cleavage of HCN* into CH* and N* on the Al/Cu-terminated (101) surface of θ-phase CuAl2 by RPBE//rev-vdW-DF2 (remark: the surface itself rearranges) -> activation barrier from the adsorbed reactant 1.00 eV, energy of the transition state relative to the gas-phase reactant 0.37 eV